{"compound": "hydroxylated wz-ZnO(0001) (5.6 μ-OH nm⁻²)", "system": "C atom (in C2H6Ga; bonded to 3 H and Ga; one of 2 alike) of reacted GaMe3 (split into C2H6Ga (on O) and CH3 (on Zn)), surface concentration Γ = 0.92 nm⁻²", "method": "HSE06 ΔSCF on r2SCAN+rVV10 geometries", "remark": "not checked against measurements; the slab has an unscreened polarization field; other products may be lower", "C 1s core-level shift (CLS) referenced to C with 3 H and one Ga as bonded neighbors in the free TMGa molecule [eV]": -2.32}
{"compound": "clean (0001) surface of cobalt", "system": "C atom (bonded to H and 2 C, and to Co of the surface; one of 2 alike) of intact adsorbed pyrrole, surface concentration Γ = 1.19 nm⁻²", "method": "RPBE ΔSCF on r2SCAN+rVV10 geometries", "remark": "not checked against measurements", "core-level C 1s binding-energy shift (relative to C bonded to H and 2 C in gaseous pyrrole, after adding the adsorbate-free surface's work function) [eV]": -0.59}
{"compound": "sapphire (alumina)", "system": "nearest-neighbor C_O–Ga_Al pair, charge -2, atom: C with 1 Ga at 1.86 Å and 4 Al at 1.88 to 2.01 Å, part of the defect", "method": "r2SCAN ΔSCF", "remark": "such values missed their lab check; less sure, as charge may have moved towards the hole", "C 1s BE shift referenced to the carbon-on-aluminum defect with charge +1 [eV]": -12.32, "core-hole screening contribution to the C 1s binding-energy shift with respect to substitutional C_Al with charge +1 [eV]": -0.71}
{"compound": "OH-terminated amorphous SiO2 (4.1 OH nm⁻²)", "system": "C atom (bonded to 3 H and O; one of 4 alike) of intact adsorbed Ti(OMe)4, surface concentration Γ = 0.69 nm⁻²", "method": "r2SCAN ΔSCF on r2SCAN+rVV10 geometries", "remark": "not checked against measurements; one small patch, and a learned potential made the glass; the surface is metastable, as it has a lower form", "core-level C 1s binding-energy shift (relative to C bonded to 3 H and O in gaseous Ti(OMe)4) [eV]": 0.16, "initial-state part of the C 1s shift (relative to C bonded to 3 H and O in gaseous Ti(OMe)4) [eV]": 0.78, "final-state (screening) part of the C 1s shift (relative to C bonded to 3 H and O in gaseous Ti(OMe)4) [eV]": -0.62}
{"compound": "bare Mo(110)", "system": "C atom (bonded to N and 2 C, and to Mo of the surface; C-N 1.40 Å, C-C 1.41 to 1.45 Å, C-surface Mo 2.19 Å) of intact adsorbed benzotriazole, coverage 0.89 per nm²", "method": "r2SCAN ΔSCF on r2SCAN+rVV10 geometries", "remark": "not checked against measurements", "core-level C 1s binding-energy shift (relative to C bonded to N and 2 C in gaseous benzotriazole, 1.38, 1.40 and 1.41 Å from its heavy neighbours, after adding the adsorbate-free surface's work function) [eV]": -1.12, "initial-state part of the C 1s shift (relative to C bonded to N and 2 C in gaseous benzotriazole, 1.38, 1.40 and 1.41 Å from its heavy neighbours, after adding the adsorbate-free surface's work function) [eV]": 1.83, "final-state (screening) part of the C 1s shift (relative to C bonded to N and 2 C in gaseous benzotriazole, 1.38, 1.40 and 1.41 Å from its heavy neighbours, after adding the adsorbate-free surface's work function) [eV]": -2.95}
{"compound": "uncovered (111) face of CoSi2 with a terminal silicon–cobalt–silicon trilayer", "system": "C atom (in C8H21N2Si; bonded to N and 3 C; C-N 1.48 Å, C-C 1.52 to 1.53 Å) of reacted SiH2(NHtBu)2 (split into C8H21N2Si (on Co and Si) and H (on Co and Si)), surface concentration Γ = 0.91 nm⁻²", "method": "PBEsol ΔSCF on r2SCAN+rVV10 geometries", "remark": "not checked against measurements; other products may be lower; the hole is probably overscreened in this small cell; a charge-transfer final state, so the main line may lie higher", "core-level C 1s binding-energy shift (relative to C bonded to N and 3 C in gaseous SiH2(NHtBu)2, after adding the adsorbate-free surface's work function) [eV]": -0.03}
{"compound": "bare Ru(0001)", "system": "C atom (bonded to H and 2 C, and to 2 Ru of the surface; one of 2 alike) of intact adsorbed (2,4-dimethylpentadienyl)(ethylcyclopentadienyl)ruthenium, coverage 0.99 per nm²", "method": "PBEsol ΔSCF on r2SCAN+rVV10 geometries", "remark": "not checked against measurements; partly dissociated, with a bond stretched by over 18%", "core-level C 1s binding-energy shift (relative to C bonded to H, 2 C and Ru in gaseous Ru(EtCp)(dmpd), 1.43, 1.43 and 2.20 Å from its heavy neighbours, after adding the adsorbate-free surface's work function) [eV]": -0.05}
{"compound": "hydroxylated m-ZrO2(-111) slab with 4.5 bridge-bonded OH per nm² of surface", "system": "C atom (bonded to H and 2 C; one of 3 alike) of intact adsorbed pyridine, surface concentration Γ = 0.75 nm⁻²", "method": "HSE06 ΔSCF on r2SCAN+rVV10 geometries", "remark": "not checked against measurements", "core-level C 1s binding-energy shift (relative to C bonded to H and 2 C in gaseous pyridine, 1.39 and 1.39 Å from its heavy neighbours) [eV]": -0.32}
{"compound": "AlN(10-10) with one NH2 adsorbed at each top-layer Al site and one H at each top-layer N site", "system": "C atom (in C2H5Al; bonded to 3 H and C) of the adsorbed product of the step N-H* + N-AlEt2* → (N)2AlEt* + C2H6 (earlier: AlEt3 monomer binds at N-H and loses Et as C2H6), surface concentration Γ = 1.08 nm⁻²", "method": "r2SCAN ΔSCF on r2SCAN+rVV10 geometries", "remark": "not checked against measurements; the product may have lower forms", "C 1s binding energy shift relative to C bonded to 3 H and C in gas-phase AlEt3 [eV]": -1.25, "initial-state part of the C 1s shift (relative to C bonded to 3 H and C in gaseous AlEt3) [eV]": -0.18, "final-state (screening) part of the C 1s shift (relative to C bonded to 3 H and C in gaseous AlEt3) [eV]": -1.07}
{"compound": "bare (0001) β-Si3N4", "system": "C atom (in C2H3O; bonded to 3 H and C) of reacted acetic acid (split into C2H3O (on N and Si) and OH (on Si)), surface concentration Γ = 0.67 nm⁻²", "method": "HSE06 ΔSCF on r2SCAN+rVV10 geometries", "remark": "not checked against measurements; the surface is metastable, as it has a lower form; other products may be lower", "C 1s binding energy shift relative to C bonded to 3 H and C in gas-phase AcOH [eV]": -0.32}
{"compound": "clean (110) surface of GaAs", "system": "C atom (in C2H6N; bonded to 3 H and N; one of 2 alike) of the adsorbed product of the step Hf(NMe2)4 → Hf(NMe2)3* + NMe2*, surface concentration Γ = 0.74 nm⁻²", "method": "r2SCAN ΔSCF on r2SCAN+rVV10 geometries", "remark": "not checked against measurements; the product may have lower forms", "C 1s XPS peak shift in binding energy, with C bonded to 3 H and one N in vapor-phase Hf(NMe2)4 set to zero [eV]": -0.95, "initial-state C 1s binding energy shift (vs. C bound to 3 H and N in gaseous TDMAH) [eV]": 0.49, "screening component of ΔE_B(C 1s) vs. C bound to 3 H and N in TDMAH vapor [eV]": -1.44}
{"compound": "clean (110) surface of NiAl", "system": "C atom (in C5CrO5; bonded to Cr, and to 2 Ni and 2 Al of the surface) of reacted Cr(CO)6 (split into C5CrO5 (on Al and Ni) and CO (on Ni)), surface concentration Γ = 1.08 nm⁻²", "method": "RPBE ΔSCF on r2SCAN+rVV10 geometries", "remark": "not checked against measurements; other products may be lower", "ΔBE(C 1s) vs. C bonded to O and Cr in Cr(CO)6(g), bare-surface work function added [eV]": -5.75}
{"compound": "hydroxylated m-HfO2(001) slab with 7.6 bridge-bonded OH per nm² of surface", "system": "C atom (in C3H9Si; bonded to 3 H and Si; one of 3 alike) of the adsorbed product of the step O-H* + SiMe3(NMe2) → O-SiMe3* + HNMe2, surface concentration Γ = 0.95 nm⁻²", "method": "PBEsol ΔSCF on r2SCAN+rVV10 geometries", "remark": "not checked against measurements; the product may have lower forms", "C 1s core-electron binding energy (CEBE) relative to that of C with 3 H and one Si as bonded neighbours in the free Me3SiNMe2 molecule [eV]": -0.78}
{"compound": "clean (110) surface of tantalum", "system": "C atom (in CH3O; bonded to 3 H and O) of reacted MeOH (split into CH3O (on Ta) and H (on Ta)), surface concentration Γ = 0.81 nm⁻²", "method": "RPBE ΔSCF on r2SCAN+rVV10 geometries", "remark": "not checked against measurements; other products may be lower", "core-level C 1s binding-energy shift (relative to C bonded to 3 H and O in gaseous MeOH, after adding the adsorbate-free surface's work function) [eV]": -1.51}
{"compound": "Ir(111), with a quarter layer of O in fcc hollows (2×2)", "system": "C atom (bonded to H and 2 C, and to Ir of the surface; one of 4 alike) of intact adsorbed aniline, coverage 0.98 per nm²", "method": "PBEsol ΔSCF on r2SCAN+rVV10 geometries", "remark": "not checked against measurements; a bond of the surface opens", "C 1s core-level shift relative to C bonded to H and 2 C in gas-phase aniline (heavy-atom neighbors at 1.39 and 1.40 Å), with the work function of the adsorbate-free surface added [eV]": 0.25}
{"compound": "bixbyite-phase In2O3(111) after hydroxylation, with 3.4 OH/nm² in bridging positions", "system": "C atom (in C9H24HfN3; bonded to 3 H and C; one of 3 alike) of the adsorbed product of the step O-H* + Hf(NEtMe)4 → O-Hf(NEtMe)3* + HNEtMe, surface concentration Γ = 0.56 nm⁻²", "method": "HSE06 ΔSCF on r2SCAN+rVV10 geometries", "remark": "not checked against measurements; the product may have lower forms", "C 1s BE shift referenced to C attached to 3 H and one C in TEMAHf vapor [eV]": -1.44}
{"compound": "clean Si(100)-p(2×2) with buckled dimers", "system": "C atom (bonded to H and 2 C; one of 2 alike) of intact adsorbed benzene, surface concentration Γ = 0.85 nm⁻²", "method": "r2SCAN ΔSCF on r2SCAN+rVV10 geometries", "remark": "not checked against measurements", "core-level C 1s binding-energy shift (relative to C bonded to H and 2 C in gaseous C6H6) [eV]": -1.26, "initial-state part of the C 1s shift (relative to C bonded to H and 2 C in gaseous C6H6) [eV]": 0.70, "final-state (screening) part of the C 1s shift (relative to C bonded to H and 2 C in gaseous C6H6) [eV]": -1.96}
{"compound": "clean (111) surface of rhodium", "system": "C atom (bonded to 2 O and C) of intact adsorbed acetic acid, surface concentration Γ = 1.01 nm⁻²", "method": "PBEsol ΔSCF on r2SCAN+rVV10 geometries", "remark": "not checked against measurements", "C 1s CLS (reference: C bonded to 2 O and C in AcOH gas, adsorbate-free surface WF added) [eV]": -2.31}
{"compound": "clean (110) surface of RuAl", "system": "C atom (in C8H12Pt; bonded to 3 H and C) of reacted Pt(MeCp)Me3 (split into C8H12Pt (on Al and Ru), CH3 (on Al and Ru) and H (on Ru)), surface concentration Γ = 1.00 nm⁻²", "method": "PBEsol ΔSCF on r2SCAN+rVV10 geometries", "remark": "not checked against measurements; other products may be lower", "core-level C 1s binding-energy shift (relative to C bonded to 3 H and C in gaseous Pt(MeCp)Me3, after adding the adsorbate-free surface's work function) [eV]": -1.51}
{"compound": "SiO2/4H-SiC stack with (0001) and (000-1) interfaces (model 4)", "system": "C atom (bonded to 3 Si at 1.76 to 1.77 Å; 3.2 Å from the defect's centre; 1.5 Å into the 4H-SiC from the interface at the Si face (0001) of 4H-SiC) at a regular C-C bond with added H (charge -1; 0.5 Å into the 4H-SiC from the interface at the Si face (0001) of 4H-SiC) in a stack", "method": "HSE06 ΔSCF", "remark": "atoms' shifts narrowly missed their lab check; one small model of the interface; the named bond stays whole, and another breaks", "C 1s BE shift (reference: mean peak position inside defect-free 4H-SiC) [eV]": -2.54}
{"compound": "clean C54-TiSi2(001)", "system": "C atom (bonded to 2 C and N) of intact adsorbed aniline, surface concentration Γ = 0.64 nm⁻²", "method": "PBEsol ΔSCF on r2SCAN+rVV10 geometries", "remark": "not checked against measurements; the thin slab distorts; the surface is metastable, as it has a lower form; a bond of the surface opens", "core-level C 1s binding-energy shift (relative to C bonded to N and 2 C in gaseous aniline, after adding the adsorbate-free surface's work function) [eV]": -1.59}
{"compound": "clean (100) surface of TiN", "system": "C atom (bonded to N and 2 C; 3.3 Å above the adsorbate-free surface's top heavy atom) of intact adsorbed benzotriazole, surface concentration Γ = 0.86 nm⁻²", "method": "PBEsol ΔSCF on r2SCAN+rVV10 geometries", "remark": "not checked against measurements", "core-level C 1s binding-energy shift (relative to C bonded to N and 2 C in gaseous benzotriazole, 1.38, 1.40 and 1.41 Å from its heavy neighbours, after adding the adsorbate-free surface's work function) [eV]": -2.29}
{"compound": "clean NiSi(010) slab (Miller indices referred to the Pnma cell with b shortest)", "system": "C atom (in C8H13Pt; bonded to 3 H and C) of reacted Pt(MeCp)Me3 (split into C8H13Pt (on Si) and CH3 (on Si)), surface concentration Γ = 0.89 nm⁻²", "method": "r2SCAN ΔSCF on r2SCAN+rVV10 geometries", "remark": "not checked against measurements; the thin slab distorts; the surface is metastable, as it has a lower form; other products may be lower; the hole is probably overscreened in this small cell; a charge-transfer final state, so the main line may lie higher", "core-level C 1s binding-energy shift (relative to C bonded to 3 H and C in gaseous Pt(MeCp)Me3, after adding the adsorbate-free surface's work function) [eV]": -0.27, "final-state (screening) part of the C 1s shift (relative to C bonded to 3 H and C in gaseous Pt(MeCp)Me3, after adding the adsorbate-free surface's work function) [eV]": -1.31}
{"compound": "clean (110) surface of tungsten", "system": "C atom (in CH3; bonded to 3 H, and to 3 W of the surface; one of 2 alike) of reacted AlMe3 (split into CH3Al (on W) and 2 × CH3 (on W)), surface concentration Γ = 0.88 nm⁻²", "method": "RPBE ΔSCF on r2SCAN+rVV10 geometries", "remark": "not checked against measurements; other products may be lower", "chemical shift of the carbon 1s binding energy relative to carbon bound to 3 H and Al in vapour-phase trimethylaluminium, after adding the work function that the surface has before adsorption [eV]": -0.34}
{"compound": "bare amorphous InGaZnO4", "system": "C atom (in a molecule with no bond to the surface; bonded to H and 3 F) of intact adsorbed CHF3, coverage 0.86 per nm²", "method": "PBEsol ΔSCF on r2SCAN+rVV10 geometries", "remark": "not checked against measurements; one small patch, and a learned potential made the glass; less sure, as electrons probably drifted into a level that the hole pulls down", "C 1s binding energy shift vs. gaseous CHF3 (reference C bonded to H and 3 F) [eV]": -0.90}
{"compound": "Si0.5Ge0.5(100) passivated with OH on the Si end and H on the Ge end of every dimer, switching sides from one dimer to the next in the row", "system": "C atom (in C2H4O2; bonded to 3 H and C) of reacted acetic acid (inserted into a surface Ge-Si bond), surface concentration Γ = 0.82 nm⁻²", "method": "r2SCAN ΔSCF on r2SCAN+rVV10 geometries", "remark": "not checked against measurements; one random arrangement of the alloy; other products may be lower", "C 1s binding energy shift relative to C bonded to 3 H and C in gas-phase AcOH [eV]": -2.18, "initial-state contribution to the C 1s core-level shift relative to C bonded to 3 H and C in gas-phase AcOH [eV]": -0.33, "C 1s final-state shift vs. C with 3 H and one C as nearest neighbors in AcOH vapor [eV]": -1.85}
{"compound": "SiO2 on diamond(111)", "system": "C atom (bonded to 4 C at 1.54 Å; 4.8 Å into the diamond from the interface) in a stack", "method": "r2SCAN ΔSCF on HSE06 geometries", "remark": "atoms' shifts narrowly missed their lab check; one small model of the interface", "core-level C 1s binding-energy shift (relative to the mean line inside the diamond) [eV]": 0.00}